[GGA-PBEsol] AuCu5, thin film exposing the (10-10) face, about 12 Å thick ({11-20} on the underlying hexagonal axes), with Ag for the outermost Cu: work function = 4.32 eV
[vdW-DF3-opt2] Ti5In2Bi(100) surface (I4/mmm), 6.3 Å film: work function = 4.26 eV
[HSEsol] Nb8Fe(001) surface (Fmmm), 20.5 Å film: work function = 4.82 eV
[r²SCAN] Y3Sb2Te, thin film exposing the (10-10) face, about 11 Å thick ({211} on the underlying cubic axes): work function = 3.89 eV
[r²SCAN] KAu3Sn3(100) surface (Pmmn), 7.0 Å film: work function = 3.64 eV
[GGA-PBEsol] La4PdAg3(110) surface (P4/mmm), 13.2 Å film: work function = 2.85 eV
[GGA-PBEsol] Co2Pt(100) surface (Pnma), 5.1 Å film: work function = 4.84 eV
[rVV10] Hf3TaSe8 (P2/m), sheet, 1 layer: work function = 5.11 eV
[HISS] Y2ScCu3(110) surface (P4/mmm), 9.5 Å film: work function = 3.34 eV
[r²SCAN] VCo3, thin film exposing the (0001) face, about 14 Å thick, with Ni for the outermost Co: work function = 5.25 eV
[HISS] Zr5TiC6(100) surface (C2/m), 13.8 Å film: work function = 4.16 eV
[HSE03] CoPt, (10-10) film, about 9 Å thick, with Al for the outermost Pt: work function = 4.96 eV
[DFT-LDA] Nb2CN(110) surface (Cmc2_1), 4.1 Å film: work function = 3.25 eV
[HSE] Sr2Au (Pnnm), (001) surface, 4.5 Å film: work function = 2.79 eV
[HSE] Ag6Al(11-20) surface (R-3), 3.8 Å film (remark: doubtful): work function = 4.28 eV
[HSE] La4Y4Sc(001) surface (I4/mmm), 7.6 Å film: work function = 2.71 eV
[rev-vdW-DF2] LaYAgAl(110) surface (P4mm), 10.1 Å film: work function = 3.30 eV
[GGA-PBEsol] AuAg2Sn(100) surface (I-4m2), 6.5 Å film: work function = 4.41 eV
[HSE] V2MoRu3(101) surface (P4/mmm), 11.1 Å film: work function = 3.97 eV
[GGA-PBEsol] NbRu5Si4(110) surface (P4/mmm), 8.2 Å film: work function = 4.87 eV
[HSE] GaSnBi(100) surface (I4mm), 12.0 Å film: work function = 4.05 eV
[HSE] Ta2TiO6 (P42/mnm), (001) surface, 13.3 Å film: work function = 3.45 eV
[PBEsol+SOC] HfTiCu(100) surface (P4/nmm), 7.6 Å film: work function = 3.57 eV
[r²SCAN] ZrTe, Cl_{Te} center in a sheet, 1 in 18 (remark: doubtful): work function = 3.65 eV